We ran r²SCAN+rVV10 on the reaction Al-O + NH3 → Al-NH2 + H-O of one molecule with one Al-O bond in amorphous phase of Al2SiO5 (attack on the Al of one AlO4 unit, at a 1.72 Å bond selected for a low-lying TS and product, leaving O shared by 2 Al at an angle of 169°) (remark: a learned potential made the glass; the attacked bond doesn't fully break) and found that its calculated zone-centre energy gap of the cell at the reaction's saddle point is 4.56 eV and its calculated Γ-point band gap of the product supercell is 4.48 eV.
We ran PBE0-D3(BJ) on r²SCAN+rVV10 geometries on the reaction La-O + CH3OH → La-OCH3 + H-O of one molecule with one La-O bond in amorphous phase of LaAlO3 (at one typical 2.68 Å bond of the attacked LaO6 unit, leaving-group O attached to 1 Al and 3 La, its other bonds at 92°, 100° and 141° to this one) (remark: a learned potential made the glass) and found that its calculated Eg (Γ point, unreacted cell without the molecule) is 5.87 eV and its calculated Γ-point band gap of the supercell in the pre-reaction complex is 5.71 eV.
When the reaction As-Se + NH3 → As-NH2 + H-Se of one molecule with one As-Se bond in amorphous phase of As2Se3 (single typical site: bond length 2.41 Å, As under attack with 3 Se neighbors, departing Se with 2 As neighbors and a bond angle of 94°) is calculated with r²SCAN+rVV10 (remark: a learned potential made the glass; a higher saddle may lie on the way), the calculated zone-centre energy gap of the cell at the reaction's saddle point is 1.33 eV.
When the reaction Sn-O + H2 → Sn-H + H-O of one molecule with one Sn-O bond in amorphous phase of ZnSnO3 (one 1.96 Å bond, chosen for its low-lying saddle point, between the attacked Sn (bonded to 5 O) and the leaving O (bonded to 2 Zn and 1 Sn, at 104° and 124° to the bond)) is calculated with r²SCAN+rVV10 (remark: a learned potential made the glass; reducing the cations instead may be far more favourable; the attacked bond doesn't fully break; a higher saddle may lie on the way), the calculated zone-centre energy gap of the cell at the reaction's saddle point is 1.12 eV.
When the reaction P-O + HBr → P-Br + H-O of one molecule with one P-O bond in phosphosilicate glass (P/Si molar ratio 0.125, simulated as Si32P4O74) (selected P–O bond, r = 1.58 Å, low TS and product energy, P (attacked) bound to 4 O, O (leaving) bound to 1 P and 1 Si at 143° to the bond) is calculated with PBE0-D3(BJ) on r²SCAN+rVV10 geometries (remark: the glass is a bond-switching model; the highest of 2 saddles; a higher saddle may lie on the way), the calculated zone-centre energy gap of the cell at the reaction's saddle point is 7.34 eV.
When the reaction Zr-O + NH3 → Zr-NH2 + H-O of one molecule with one Zr-O bond in amorphous phase of ZrSiO4 (reaction at one typical 2.19 Å bond, where the attacked Zr has 7 O ligands and the departing O binds 1 Si and 2 Zr at 102° and 105° to that bond) is calculated with PBE0-D3(BJ) on r²SCAN+rVV10 geometries (remark: a learned potential made the glass; leaves out any barrier to the bond's final parting), the calculated zone-centre energy gap of the cell at the reaction's saddle point is 5.88 eV.
We ran PBE0-D3(BJ) on r²SCAN+rVV10 geometries on the reaction Ge-S + HBr → Ge-Br + H-S of one molecule with one Ge-S bond in amorphous GeS2 (at one 2.14 Å bond picked for a low product, with the attacked Ge bonded to 3 S, and the leaving S to 2 Ge at an angle of 104° to the bond) (remark: a learned potential made the glass) and found that its calculated Eg (Γ point, unreacted cell without the molecule) is 2.79 eV.
When the reaction Ge-Se + CH3OH → Ge-OCH3 + H-Se of one molecule with one Ge-Se bond in amorphous phase of GeSe (at one 2.41 Å bond picked for a low transition state and for a low product, with the attacked Ge bonded to 1 Se and 3 Ge, and the leaving Se to 2 Ge at an angle of 113° to the bond) is calculated with PBE0-D3(BJ) on r²SCAN+rVV10 geometries (remark: a learned potential made the glass; the attacked bond doesn't fully break), the calculated zone-centre energy gap of the cell at the reaction's saddle point is 1.93 eV and the calculated Γ-point band gap of the product supercell is 2.00 eV.